Fe2Se4Sr [I4/m] (+2.4% equibiaxial strain in (001), other strain components zero) was studied in hybrid DFT (HSE06), where its electronic DOS in a window of about ±0.2 eV centered on the Fermi energy equals 0.242 states/eV per atom, its spin polarization near the Fermi level equals 100 % and its maximum site-projected spin moment equals 2.880 μB.

Within MS0, BaNiP4Pd [I-4m2] (-1.5% uniaxial strain parallel to [100]) is found to have an electronic DOS in a window of about ±0.2 eV centered on the Fermi energy of 0.311 states/eV per atom.

Within hybrid DFT (HSE06), Ti2CoPd2Si4 [P-3m1] (+1.6% uniaxial strain along [11-20], other dimensions held) is found to have an electronic DOS in a window of about ±0.2 eV centered on the Fermi energy of 0.486 states/eV per atom, an E_strain of 2.963 meV atom⁻¹ and a tension-positive uniaxial stress of 3.641 GPa.

Within BLYP+U+SOC, LaLuMg2 [Fm-3m] is found to have an electronic DOS in a window of about ±0.2 eV centered on the Fermi energy of 1.079 states/eV per atom.

ordered In0.5Ga0.5Sb [R-3m] was studied in LAK, where its electronic DOS in a window of about ±0.2 eV centered on the Fermi energy equals 0.607 states/eV per atom and its avg. Fermi velocity v_F equals 8.472 10⁵ m/s.

Within DFT (LDA), BiSSc2 [R-3m] is found to have an electronic DOS in a window of about ±0.2 eV centered on the Fermi energy of 0.628 states/eV per atom, an avg. Fermi velocity v_F of 3.825 10⁵ m/s, a shear modulus (VRH average) of 45.15 GPa, an E_Hill of 116.4 GPa, a C11 of 138.0 GPa and a C12 of 52.61 GPa.

Ti3SSe3Te2 [P3m1] (on the lattice of Zr3SSe3Te2) was studied in r2SCAN-L, where its electronic DOS in a window of about ±0.2 eV centered on the Fermi energy equals 0.483 states/eV per atom.

GeOs4P3Sr2 [Amm2] was studied in vdW-DF3-opt2, where its electronic DOS in a window of about ±0.2 eV centered on the Fermi energy equals 0.387 states/eV per atom.

B2Pt2Sr [Fddd] was studied in DFT (r2SCAN), where its electronic DOS in a window of about ±0.2 eV centered on the Fermi energy equals 0.409 states/eV per atom.

Au6HfMn [C2/m] (+1.2% uniaxial strain parallel to [010]) was studied in DFT (r2SCAN), where its electronic DOS in a window of about ±0.2 eV centered on the Fermi energy equals 0.346 states/eV per atom, its spin polarization near the Fermi level equals -8.91 %, its maximum site-projected spin moment equals 4.444 μB, its E_strain equals 0.469 meV atom⁻¹ and its tension-positive uniaxial stress equals 0.712 GPa.

Within DFT-PBEsol, HfPdSb [P-62m] (+1% equibiaxial strain in (0001), other strain components zero) is found to have an electronic DOS in a window of about ±0.2 eV centered on the Fermi energy of 0.751 states/eV per atom, an E_strain of 3.215 meV atom⁻¹ and a half-trace of the in-plane stress tensor (compression negative) of 2.915 GPa.

Sn2Ta [P6222] was studied in SOGGA, where its electronic DOS in a window of about ±0.2 eV centered on the Fermi energy equals 0.506 states/eV per atom.

gamma''-NbNi3 (biaxially strained by -1.5% in the (001) plane) was studied in vdW-DF-cx, where its electronic DOS in a window of about ±0.2 eV centered on the Fermi energy equals 0.420 states/eV per atom and its avg. Fermi velocity v_F equals 4.014 10⁵ m/s.

Within r2SCAN+rVV10, SeTi [Pnma] is found to have an electronic DOS in a window of about ±0.2 eV centered on the Fermi energy of 0.523 states/eV per atom.

Within DFT-PBEsol, Ag5Al3 [C2/m] is found to have an electronic DOS in a window of about ±0.2 eV centered on the Fermi energy of 0.256 states/eV per atom.

Ru3Ni [Pmm2] (+1.5% biaxial strain in the (001) plane, other dimensions held) was studied in DFT-PBEsol, where its electronic DOS in a window of about ±0.2 eV centered on the Fermi energy equals 1.041 states/eV per atom, its avg. Fermi velocity v_F equals 3.496 10⁵ m/s, its E_strain equals 12.08 meV atom⁻¹ and its half-trace of the in-plane stress tensor (compression negative) equals 10.36 GPa.